Relaxed structures from a DFT study of interstitial Ru at the 90° Shockley partial in Si (Fd-3m)

They can include metastable forms and reference structures, such as a clean host or a free molecule. Learned potentials proposed many of the starting structures, and made any amorphous part.

The defect in the dipole's cell (RuSi576), relaxed in r2SCAN:
577
Lattice="18.8602 -18.9094 0.0129 21.0645 18.9094 -0.0214 0 0 15.3992" pbc="T T T"
Si 19.64 -16.15 0.017
Si 21.829 -15.35 0.018
Si 15.075 -12.99 0.013
Si 21.738 -12.993 0.013
Si 17.296 -12.2 0.015
Si 23.922 -12.166 0.011
Si 10.55 -9.861 0.013
Si 17.264 -9.834 0.011
Si 23.896 -9.825 0.007
Si 19.49 -9.052 0.01
Si 19.52 -6.692 0.011
Si 28.33 -5.951 0.015
Si 8.258 -5.884 0.009
Si 15.071 -5.894 0.004
Si 21.748 -5.904 0.008
Si 28.363 -3.614 0.015
Si 15.169 -3.528 0.004
Si 21.855 -3.546 0.009
Si 3.675 -2.759 0.02
Si 17.444 -2.754 0.004
Si 24.091 -2.76 0.003
Si 17.745 -0.405 0.014
Si 1.076 0.396 0.031
Si 19.987 0.397 -0.004
Si 20.271 2.746 0.007
Si 27.036 2.661 0.008
Si 34.025 2.723 0
Si 7.341 2.789 0.001
Si 13.747 2.894 0.016
Si 29.386 3.438 0.022
Si 22.525 3.538 0.009
Si 15.957 3.606 0.007
Si 36.236 3.554 -0.006
Si 29.367 5.83 0.031
Si 16.017 5.942 0.009
Si 22.623 5.897 0.006
Si 31.619 6.646 0
Si 18.227 6.712 0.004
Si 24.87 6.667 0.01
Si 24.896 9.037 0.004
Si 11.642 9.061 -0.01
Si 18.246 9.059 0.006
Si 13.845 9.83 0.024
Si 20.455 9.85 -0.001
Si 27.129 9.825 0.013
Si 20.417 12.206 -0.003
Si 27.102 12.202 0.001
Si 16.006 12.959 -0.006
Si 22.627 12.993 -0.004
Si 22.531 15.352 -0.007
Si 18.086 16.138 -0.007
Si 30.555 -2.846 0.133
Si 3.343 -0.4 0.081
Si 7.628 0.426 0.071
Si 13.817 12.165 0.056
Si 13.35 0.612 0.263
Si 30.956 -0.55 0.5
Ru 29.175 1.004 0.719
Si 11.136 0.615 1.254
Si 33.172 -0.554 1.694
Si 11.72 -3.423 1.805
Si 10.581 2.866 1.759
Si 16.323 -16.143 1.939
Si 18.525 -15.345 1.943
Si 18.424 -12.988 1.938
Si 25.025 -12.962 1.922
Si 13.918 -12.228 1.939
Si 20.631 -12.199 1.936
Si 13.905 -9.844 1.929
Si 20.598 -9.843 1.933
Si 27.185 -9.823 1.906
Si 16.142 -9.051 1.939
Si 29.403 -9.098 1.925
Si 9.433 -9.041 1.942
Si 22.806 -9.045 1.934
Si 29.391 -6.779 1.932
Si 16.172 -6.677 1.94
Si 22.835 -6.696 1.932
Si 9.435 -6.636 1.929
Si 18.418 -5.902 1.937
Si 25.049 -5.914 1.925
Si 11.687 -5.822 1.868
Si 25.147 -3.564 1.927
Si 4.83 -3.536 1.948
Si 18.522 -3.539 1.94
Si 20.774 -2.751 1.93
Si 27.364 -2.795 1.944
Si 33.698 -2.839 1.922
Si 14.058 -2.7 1.907
Si 27.706 -0.469 1.931
Si 21.062 -0.4 1.912
Si 23.341 0.384 1.865
Si 37.694 0.405 1.913
Si 23.631 2.735 1.926
Si 4.076 2.759 1.933
Si 16.972 2.756 1.936
Si 32.804 3.446 1.922
Si 19.2 3.546 1.933
Si 25.925 3.482 1.933
Si 6.228 3.605 1.904
Si 12.714 3.729 1.921
Si 32.752 5.84 1.921
Si 19.3 5.902 1.929
Si 25.993 5.859 1.929
Si 12.736 6.036 1.93
Si 14.95 6.741 1.934
Si 21.525 6.695 1.928
Si 8.343 6.764 1.862
Si 28.269 9.027 1.937
Si 14.951 9.069 1.943
Si 21.556 9.056 1.926
Si 23.782 9.841 1.925
Si 17.149 9.853 1.928
Si 17.109 12.198 1.925
Si 23.754 12.207 1.923
Si 19.302 12.991 1.921
Si 25.977 13.007 1.925
Si 19.2 15.342 1.914
Si 21.388 16.143 1.915
Si 21.069 18.501 1.924
Si 31.577 -5.997 2.014
Si 7.054 -2.707 1.956
Si 14.532 -0.372 2.009
Si 4.476 0.412 2
Si 16.751 0.402 1.96
Si 30.515 2.699 2.021
Si 28.252 6.625 1.967
Si 31.541 -3.667 2.067
Si 6.79 -0.341 2.106
Si 30.029 0.491 2.711
Si 11.235 -0.342 3.462
Si 34.224 0.35 3.676
Si 9.471 3.681 3.695
Si 26.089 -9.074 3.839
Si 12.779 -9.026 3.847
Si 12.793 -6.628 3.825
Si 24.081 -2.762 3.845
Si 10.658 -2.648 3.753
Si 24.324 -0.409 3.822
Si 36.545 -0.411 3.78
Si 1.095 0.403 3.843
Si 26.557 0.353 3.776
Si 34.001 2.717 3.831
Si 13.689 2.782 3.826
Si 22.528 3.537 3.847
Si 36.222 3.536 3.841
Si 22.632 5.901 3.848
Si 9.452 6.006 3.763
Si 24.879 6.68 3.847
Si 18.235 9.041 3.848
Si 24.911 9.056 3.846
Si 20.409 12.195 3.846
Si 27.145 12.251 3.845
Si 22.617 12.983 3.844
Si 22.513 15.34 3.838
Si 18.09 16.152 3.832
Si 19.647 -16.147 3.867
Si 21.833 -15.344 3.869
Si 15.071 -13.006 3.859
Si 21.735 -12.994 3.861
Si 17.293 -12.211 3.862
Si 23.927 -12.197 3.857
Si 10.55 -9.866 3.864
Si 23.89 -9.855 3.855
Si 17.266 -9.846 3.859
Si 19.49 -9.059 3.858
Si 19.523 -6.699 3.856
Si 26.09 -6.747 3.851
Si 28.306 -6.049 3.859
Si 15.056 -5.867 3.863
Si 21.747 -5.905 3.855
Si 8.321 -5.804 3.863
Si 28.313 -3.743 3.86
Si 34.79 -3.588 3.861
Si 15.129 -3.49 3.869
Si 21.853 -3.55 3.85
Si 8.309 -3.389 3.853
Si 3.65 -2.768 3.863
Si 17.423 -2.741 3.865
Si 3.329 -0.407 3.868
Si 17.728 -0.392 3.919
Si 13.433 0.425 3.9
Si 20.002 0.396 3.868
Si 20.276 2.748 3.856
Si 27.02 2.683 3.875
Si 7.297 2.891 3.856
Si 15.905 3.555 3.856
Si 29.367 5.819 3.915
Si 15.994 5.907 3.857
Si 31.617 6.642 3.854
Si 18.209 6.69 3.851
Si 11.644 6.771 3.851
Si 11.637 9.091 3.857
Si 13.852 9.823 3.873
Si 20.444 9.838 3.85
Si 27.151 9.858 3.853
Si 13.831 12.148 3.9
Si 16.006 12.973 3.853
Si 30.446 -2.876 4.023
Si 29.363 3.41 3.962
Si 7.704 0.601 4.122
Si 29.843 -0.677 4.706
Si 9.907 0.606 5.124
Si 27.615 -0.632 5.587
Si 10.448 2.849 5.627
Si 11.709 -3.432 5.739
Si 33.406 -0.427 5.715
Si 37.687 0.396 5.701
Si 8.358 6.744 5.714
Si 21.094 18.509 5.74
Si 16.308 -16.153 5.788
Si 18.514 -15.357 5.793
Si 18.416 -12.998 5.79
Si 25.024 -12.947 5.795
Si 13.944 -12.203 5.783
Si 20.624 -12.21 5.788
Si 20.587 -9.855 5.786
Si 13.917 -9.828 5.77
Si 27.194 -9.833 5.759
Si 22.794 -9.066 5.78
Si 29.401 -9.072 5.794
Si 9.43 -9.044 5.789
Si 16.152 -9.046 5.781
Si 29.396 -6.751 5.803
Si 16.181 -6.679 5.777
Si 22.811 -6.721 5.782
Si 9.433 -6.644 5.785
Si 25.02 -5.956 5.777
Si 31.598 -6.002 5.84
Si 18.426 -5.904 5.78
Si 11.68 -5.829 5.763
Si 4.815 -3.553 5.778
Si 25.071 -3.624 5.781
Si 18.533 -3.545 5.778
Si 27.279 -2.923 5.774
Si 20.784 -2.751 5.777
Si 33.7 -2.788 5.782
Si 7.024 -2.71 5.769
Si 14.018 -2.694 5.817
Si 21.07 -0.401 5.786
Si 4.316 0.406 5.819
Si 16.593 0.408 5.843
Si 23.31 0.4 5.763
Si 23.611 2.749 5.778
Si 4.08 2.771 5.781
Si 16.957 2.751 5.784
Si 19.192 3.54 5.776
Si 25.89 3.516 5.772
Si 32.863 3.513 5.786
Si 6.237 3.627 5.799
Si 12.662 3.582 5.753
Si 12.705 5.927 5.761
Si 19.297 5.899 5.776
Si 25.979 5.885 5.779
Si 32.787 5.885 5.776
Si 14.917 6.697 5.782
Si 21.525 6.687 5.773
Si 28.233 6.662 5.807
Si 14.935 9.038 5.793
Si 21.555 9.048 5.772
Si 28.26 9.049 5.785
Si 17.141 9.823 5.772
Si 23.78 9.832 5.772
Si 17.112 12.167 5.763
Si 23.748 12.198 5.767
Si 19.3 12.989 5.768
Si 25.969 12.992 5.768
Si 19.204 15.347 5.759
Si 21.395 16.145 5.763
Si 31.577 -3.677 5.892
Si 6.525 -0.375 5.881
Si 14.269 -0.333 5.945
Si 30.642 2.681 5.891
Si 31.237 0.376 6.232
Si 9.812 -0.373 7.31
Si 10.406 -2.681 7.596
Si 26.731 0.331 7.572
Si 34.514 0.37 7.603
Si 9.466 3.672 7.587
Si 9.443 5.995 7.64
Si 19.646 -16.15 7.718
Si 21.833 -15.349 7.719
Si 15.074 -12.995 7.713
Si 21.74 -12.992 7.713
Si 17.295 -12.201 7.716
Si 23.925 -12.164 7.711
Si 10.549 -9.862 7.716
Si 17.263 -9.836 7.712
Si 23.899 -9.823 7.708
Si 12.785 -9.05 7.696
Si 19.488 -9.053 7.711
Si 26.107 -9.043 7.685
Si 12.814 -6.665 7.674
Si 19.517 -6.692 7.711
Si 26.126 -6.704 7.7
Si 8.257 -5.882 7.709
Si 15.07 -5.894 7.704
Si 21.744 -5.904 7.708
Si 28.339 -5.94 7.722
Si 28.383 -3.596 7.73
Si 34.806 -3.633 7.68
Si 8.182 -3.509 7.698
Si 15.168 -3.528 7.703
Si 21.846 -3.545 7.709
Si 3.675 -2.759 7.717
Si 17.443 -2.754 7.703
Si 24.078 -2.758 7.703
Si 17.742 -0.405 7.711
Si 24.425 -0.413 7.651
Si 36.723 -0.41 7.663
Si 1.082 0.396 7.724
Si 19.981 0.399 7.691
Si 20.265 2.749 7.705
Si 27.023 2.69 7.67
Si 34.022 2.707 7.71
Si 7.341 2.788 7.7
Si 13.748 2.894 7.716
Si 29.332 3.434 7.737
Si 22.516 3.541 7.703
Si 15.958 3.607 7.707
Si 36.23 3.55 7.702
Si 29.362 5.831 7.721
Si 16.017 5.942 7.708
Si 22.62 5.9 7.703
Si 31.61 6.646 7.698
Si 11.648 6.735 7.682
Si 18.228 6.713 7.702
Si 24.865 6.674 7.705
Si 24.893 9.042 7.702
Si 11.645 9.057 7.69
Si 18.246 9.06 7.701
Si 13.849 9.823 7.721
Si 20.455 9.848 7.697
Si 27.127 9.829 7.711
Si 20.418 12.204 7.693
Si 27.1 12.204 7.699
Si 16.019 12.942 7.686
Si 22.628 12.992 7.694
Si 22.53 15.351 7.689
Si 18.102 16.135 7.686
Si 3.346 -0.4 7.777
Si 7.626 0.426 7.771
Si 13.826 12.156 7.751
Si 30.596 -2.852 7.852
Si 13.352 0.612 7.962
Si 31.149 -0.614 8.388
Si 11.137 0.615 8.953
Si 33.351 -0.609 9.372
Si 11.719 -3.423 9.505
Si 10.581 2.866 9.459
Si 16.33 -16.144 9.638
Si 18.53 -15.344 9.642
Si 18.426 -12.988 9.637
Si 25.025 -12.963 9.622
Si 13.899 -12.253 9.636
Si 20.632 -12.198 9.636
Si 13.893 -9.861 9.628
Si 20.598 -9.843 9.632
Si 27.187 -9.825 9.606
Si 16.133 -9.062 9.638
Si 29.405 -9.103 9.625
Si 9.43 -9.038 9.641
Si 22.806 -9.045 9.633
Si 29.4 -6.784 9.631
Si 16.166 -6.685 9.64
Si 22.832 -6.695 9.631
Si 9.434 -6.634 9.629
Si 18.412 -5.907 9.637
Si 25.047 -5.915 9.624
Si 11.686 -5.822 9.568
Si 25.134 -3.564 9.626
Si 4.827 -3.536 9.648
Si 18.515 -3.543 9.64
Si 33.749 -2.901 9.626
Si 20.765 -2.752 9.631
Si 14.058 -2.699 9.607
Si 21.037 -0.4 9.617
Si 27.597 -0.44 9.582
Si 23.302 0.391 9.572
Si 37.719 0.405 9.608
Si 23.62 2.739 9.62
Si 4.077 2.758 9.633
Si 16.974 2.758 9.637
Si 32.735 3.386 9.623
Si 19.202 3.547 9.636
Si 25.913 3.492 9.614
Si 6.229 3.604 9.604
Si 12.716 3.728 9.621
Si 32.723 5.802 9.618
Si 19.3 5.904 9.63
Si 25.989 5.868 9.623
Si 12.738 6.034 9.63
Si 14.952 6.739 9.634
Si 21.526 6.695 9.63
Si 8.343 6.763 9.561
Si 28.266 9.033 9.635
Si 14.954 9.067 9.644
Si 21.555 9.056 9.627
Si 17.153 9.848 9.628
Si 23.782 9.839 9.628
Si 17.115 12.191 9.625
Si 23.752 12.206 9.624
Si 19.307 12.988 9.621
Si 25.975 13.007 9.626
Si 19.208 15.338 9.612
Si 21.393 16.141 9.614
Si 21.085 18.501 9.622
Si 31.593 -6.02 9.714
Si 27.351 -2.796 9.653
Si 7.052 -2.707 9.655
Si 14.533 -0.372 9.709
Si 4.47 0.411 9.702
Si 16.753 0.403 9.661
Si 30.384 2.647 9.713
Si 28.249 6.635 9.657
Si 31.577 -3.698 9.776
Si 6.786 -0.341 9.807
Si 29.789 0.343 9.999
Si 11.236 -0.342 11.162
Si 34.284 0.342 11.366
Si 9.47 3.68 11.394
Si 26.088 -9.075 11.537
Si 12.777 -9.029 11.545
Si 26.09 -6.749 11.548
Si 12.792 -6.629 11.523
Si 28.304 -6.049 11.55
Si 24.07 -2.763 11.546
Si 10.658 -2.648 11.453
Si 24.29 -0.408 11.524
Si 36.581 -0.416 11.478
Si 26.507 0.364 11.464
Si 33.996 2.706 11.517
Si 13.69 2.782 11.527
Si 36.217 3.537 11.531
Si 9.452 6.004 11.463
Si 31.609 6.638 11.549
Si 20.408 12.195 11.549
Si 27.144 12.251 11.546
Si 22.616 12.983 11.547
Si 22.512 15.34 11.542
Si 18.105 16.145 11.536
Si 19.65 -16.147 11.567
Si 21.835 -15.345 11.569
Si 15.068 -13.008 11.555
Si 21.735 -12.994 11.561
Si 17.291 -12.212 11.559
Si 23.927 -12.198 11.556
Si 10.548 -9.867 11.56
Si 23.889 -9.855 11.554
Si 17.264 -9.848 11.557
Si 19.488 -9.061 11.557
Si 19.52 -6.701 11.555
Si 15.054 -5.868 11.563
Si 21.744 -5.907 11.554
Si 8.32 -5.803 11.563
Si 28.326 -3.743 11.556
Si 21.845 -3.552 11.55
Si 34.814 -3.613 11.577
Si 15.127 -3.491 11.569
Si 8.307 -3.388 11.553
Si 3.649 -2.768 11.565
Si 17.421 -2.741 11.567
Si 3.324 -0.408 11.575
Si 17.725 -0.392 11.624
Si 1.089 0.401 11.554
Si 13.434 0.425 11.601
Si 19.998 0.396 11.579
Si 20.282 2.748 11.56
Si 26.993 2.688 11.562
Si 7.297 2.89 11.556
Si 29.32 3.433 11.645
Si 22.537 3.537 11.555
Si 15.907 3.555 11.557
Si 29.357 5.828 11.609
Si 15.995 5.908 11.559
Si 22.633 5.901 11.551
Si 18.21 6.691 11.554
Si 24.882 6.672 11.554
Si 11.645 6.769 11.55
Si 18.235 9.042 11.552
Si 11.64 9.087 11.556
Si 24.912 9.051 11.55
Si 13.856 9.816 11.576
Si 20.445 9.838 11.553
Si 27.15 9.858 11.555
Si 13.839 12.139 11.607
Si 16.017 12.955 11.56
Si 30.462 -2.882 11.702
Si 7.702 0.6 11.823
Si 29.889 -0.635 12.176
Si 9.907 0.605 12.823
Si 27.693 -0.617 13.199
Si 10.448 2.849 13.327
Si 11.709 -3.433 13.438
Si 33.436 -0.425 13.386
Si 37.667 0.392 13.423
Si 8.358 6.744 13.413
Si 16.305 -16.153 13.481
Si 18.512 -15.357 13.488
Si 18.414 -12.998 13.488
Si 25.024 -12.948 13.495
Si 13.943 -12.204 13.48
Si 20.623 -12.209 13.487
Si 20.588 -9.853 13.484
Si 13.916 -9.828 13.468
Si 27.194 -9.833 13.458
Si 22.795 -9.062 13.478
Si 29.4 -9.071 13.49
Si 9.43 -9.045 13.487
Si 16.152 -9.046 13.48
Si 29.396 -6.75 13.496
Si 16.181 -6.679 13.477
Si 22.815 -6.716 13.48
Si 9.433 -6.644 13.484
Si 31.597 -5.996 13.538
Si 18.426 -5.905 13.48
Si 25.026 -5.947 13.472
Si 11.68 -5.83 13.462
Si 4.814 -3.553 13.48
Si 25.084 -3.611 13.474
Si 18.533 -3.546 13.479
Si 27.293 -2.901 13.458
Si 20.784 -2.753 13.48
Si 33.695 -2.789 13.473
Si 7.024 -2.71 13.47
Si 14.018 -2.694 13.517
Si 21.076 -0.404 13.494
Si 4.315 0.406 13.522
Si 16.592 0.409 13.547
Si 23.322 0.394 13.484
Si 23.625 2.742 13.489
Si 30.631 2.706 13.536
Si 4.08 2.77 13.482
Si 16.959 2.751 13.485
Si 19.195 3.54 13.479
Si 25.913 3.495 13.487
Si 32.868 3.514 13.472
Si 6.237 3.627 13.499
Si 12.661 3.582 13.454
Si 12.705 5.927 13.462
Si 19.298 5.899 13.478
Si 25.987 5.871 13.489
Si 32.785 5.887 13.469
Si 14.916 6.697 13.484
Si 21.527 6.686 13.476
Si 28.236 6.66 13.512
Si 14.935 9.038 13.499
Si 21.555 9.047 13.475
Si 28.261 9.048 13.486
Si 17.141 9.823 13.479
Si 23.782 9.83 13.474
Si 17.111 12.167 13.479
Si 23.748 12.196 13.469
Si 19.299 12.99 13.473
Si 25.969 12.992 13.47
Si 19.204 15.347 13.469
Si 21.394 16.146 13.469
Si 21.081 18.508 13.454
Si 31.567 -3.671 13.587
Si 6.524 -0.376 13.583
Si 14.268 -0.333 13.647
Si 31.248 0.38 13.746
Si 9.813 -0.374 15.009
Si 10.407 -2.682 15.296
Si 24.487 -0.423 15.347
Si 26.833 0.287 15.253
Si 34.439 0.372 15.334
Si 9.466 3.674 15.286
Si 9.443 5.996 15.34
Si 12.787 -9.049 15.396
Si 26.103 -9.047 15.383
Si 12.815 -6.664 15.373
Si 26.119 -6.71 15.397
Si 34.781 -3.61 15.392
Si 8.183 -3.511 15.397
Si 36.669 -0.412 15.383
Si 11.647 6.739 15.381
